| compound | space group | system | theory | remark | result | experiment |
|---|---|---|---|---|---|---|
| Na3Li2Cu3Ti4O12 | No. 12 | - | a learned potential, harmonic, on a structure that the potential relaxed and DFT didn't | - | lowest optical phonon at Γ (negative if imaginary) by a learned potential 58 cm⁻¹; highest phonon at Γ without the LO shift by a learned potential 779 cm⁻¹; lowest phonon among the waves that double the cell (negative if imaginary) by a learned potential 33 cm⁻¹; most imaginary phonon (negative, or 0 if there is none) by a learned potential 0 cm⁻¹; top of the phonon spectrum by a learned potential 810 cm⁻¹; mean phonon frequency by a learned potential 354 cm⁻¹ | - |
| MgNiO2 | No. 141 | temperature: 300, grain: 20, mass of: Mg, mass: 58.7 | Boltzmann equation in r2SCAN+U, with Mg's mass set to 58.7 | without scattering by spins | mean lattice thermal conductivity at 300 K by the Boltzmann equation in r2SCAN+U, with one element's mass changed 38.58 W/(m K); lattice thermal conductivity in its best direction at 300 K by the Boltzmann equation in r2SCAN+U, with one element's mass changed 39.04 W/(m K); lattice thermal conductivity in its worst direction at 300 K by the Boltzmann equation in r2SCAN+U, with one element's mass changed 37.67 W/(m K); ratio of the best direction's lattice thermal conductivity to the worst's at 300 K by the Boltzmann equation in r2SCAN+U, with one element's mass changed 1.04; mean lattice thermal conductivity with one isotope of each element at 300 K by the Boltzmann equation in r2SCAN+U, with one element's mass changed 39.79 W/(m K); lattice thermal conductivity along a at 300 K by the Boltzmann equation in r2SCAN+U, with one element's mass changed 39.04 W/(m K) | - |
| Ti2O3F2 | C2/c | temperature: 300, carriers: holes, doping: 19 | r²SCAN | - | mobility of holes at 300 K by AMSET along the second-best axis 16 cm²/(V s); share of polar phonons in the pure crystal's scattering of holes at 300 K 95 %; rate at which polar phonons scatter holes in the pure crystal at 300 K 46.3 per ps; mobility with 10¹⁹ holes per cm³ at 300 K by AMSET 15 cm²/(V s); conductivity with 10¹⁹ holes per cm³ at 300 K by AMSET 25 S/cm; peak power factor with holes at 300 K by AMSET along the best axis 16.1 μW/(cm K²) | - |
| BaCaSn2Te2O12 | No. 147 | - | Boltzmann equation in r2SCAN | - | share of the lattice thermal conductivity that is tunnelling between modes at 300 K by the Boltzmann equation in r2SCAN 3.93 %; ratio of the lattice thermal conductivity in r2SCAN at 300 K in the best direction to that in the worst 2.7; lattice thermal conductivity in r2SCAN at 300 K in the worst direction 2.88 W/(m K); mean width of the phonons, as a share of their frequency, in r2SCAN at 300 K 1.0 %; mean lattice thermal conductivity at 300 K by the Boltzmann equation in r2SCAN 6.16 W/(m K) | - |
| Sr2Ru3O8 | No. 12 | - | r²SCAN | - | formation energy -1.8 eV per atom | - |
| BaN4 | No. 62 | - | r²SCAN | - | density 3.44 g/cm³; energy above competing phases 90 meV/atom; cohesive energy 4.56 eV/atom; states at Fermi level 0.26 per eV per atom | - |
| GaGe8As | No. 160 | - | HSE06 | - | calculated band gap 0.7 eV | - |
| Sr3GeO | Pnma | - | Boltzmann equation in r2SCAN+rVV10 | - | share of the lattice thermal conductivity that is tunnelling between modes at 300 K by the Boltzmann equation in r2SCAN 15.44 %; ratio of the lattice thermal conductivity in r2SCAN with dispersion forces at 300 K in the best direction to that in the worst 1.1; lattice thermal conductivity in r2SCAN with dispersion forces at 300 K in the worst direction 1.95 W/(m K); mean width of the phonons, as a share of their frequency, in r2SCAN with dispersion forces at 300 K 2.7 %; mean lattice thermal conductivity at 300 K by the Boltzmann equation in r2SCAN 1.99 W/(m K) | - |
| Mg2MnF6 | No. 136 | - | r2SCAN+U | - | bulk modulus 102 GPa | - |
| Y3InN4 | No. 221 | - | r²SCAN | - | calculated band gap 0.0 eV | - |
| Rb2TlGaSn4 | No. 9 | - | r²SCAN | - | formation energy -0.2 eV per atom | - |
| Y3Te2Se | No. 164 | - | r²SCAN | - | density 6.06 g/cm³; energy above competing phases 56 meV/atom; cohesive energy 4.91 eV/atom; states at Fermi level 0.61 per eV per atom | - |
| YTiO3 | Pnma | - | r2SCAN+U | - | largest atomic moment 0.63 μB; magnetisation 0.00 T; lead of parallel spins over the best other order -9 meV per magnetic atom | YTiO3 (phase not stated): saturation moment per atom 0.168 μB (single crystal, 4.2 K) |
| CsHgAlTe3 | No. 14 | - | r²SCAN | - | net magnetic moment 0.0 μB per atom | - |
| Gd5Y3O12 | No. 24 | - | r²SCAN | - | density 6.69 g/cm³; energy above competing phases 0 meV/atom; cohesive energy 7.11 eV/atom | - |
| PdUS2 | P21/c | - | PBEsol+U, on the structure from r2SCAN | - | electronic permittivity 17.43 | - |